First-principles data

r2SCAN meta-GGA gives a Ga atom (bonded to 4 O at 1.80 to 1.91 Å) in underdense amorphous InGaZnO4 of density 4.75 g/cm³ (sample 6, generated by quenching, no defect introduced) (remark: such values missed their lab check; a learned potential made the glass) a quadrupole coupling C_Q of ⁷¹Ga of -24.9 MHz and a field-gradient asymmetry η of 0.67.